Simulation summary

We ran r2SCAN with HSE06 band edges on the point defect Cu_Al in rhombohedral AlF3 (remark: a further charge may be stable; this method missed its lab check) and found that its highest stable charge is 0.00 e and its lowest stable charge is -2 e.